Simulation summary

Formula, System, Theory, Remark, Nuclear quadrupole coupling constant C_Q of ⁷¹Ga [MHz]
a-InGaZnO4 at a low density of 5.53 g/cm³, "Ga atom (bonded to 4 O; 2.76 Å from the defect) at interstitial H (charge -1; as a hydroxyl; nearest metals Ga at 2.3 Å, Zn at 2.4 Å, Zn at 2.7 Å, Ga at 2.8 Å and In at 2.9 Å)", HSE06 on r2SCAN geometries, "such values missed their lab check; a learned potential made the glass; metals trap two of the electrons, and in HSE06 such forms are almost never as stable as charge +1", 16.1